Computed values

trigonal Pb2Bi2Se5 (P-3m1, #164) by DFT-LDA -> volume 27.2 Å³/atom
tetragonal AgLiCuS2 (I-4m2, #119) by SevenNet-0 (machine-learned potential) -> lowest optical phonon at the zone centre (negative if imaginary) -30.63 cm⁻¹
cubic Sr4Bi3 (I-43d, #220), +2.4% uniaxial strain along [111], other dimensions held by DFT (PBE) -> energy relative to the unstrained cell 2.739 meV/atom, uniaxial stress, positive in tension 0.926 GPa
monoclinic CdNiCl4 (C2/m, #12), +2.4% uniaxial strain along [010], other dimensions held by r²SCAN+rVV10 -> net magnetic moment 0.33 μB/atom
monoclinic SrSnS2 (P21/c, #14) by DFT-LDA -> mean distance from the Sr site to its 6 nearest neighbours 2.956 Å
Pt2Si (I4/mmm), +3.6% biaxial strain in the (110) plane, other dimensions held by DFT (PBEsol) -> lowest optical phonon at the zone centre (negative if imaginary) 106.8 cm⁻¹
BiSbSeTe2, free-standing 2D crystal by PW91 (remark: doubtful) -> electron affinity 4.49 eV
sinoite (Si2N2O), +2.4% biaxial strain in the (010) plane by DFT (PBEsol) -> hole mass (harmonic mean over directions) 1.907 m_e, energy relative to the unstrained cell 14.17 meV/atom, mean in-plane stress, positive in tension 8.087 GPa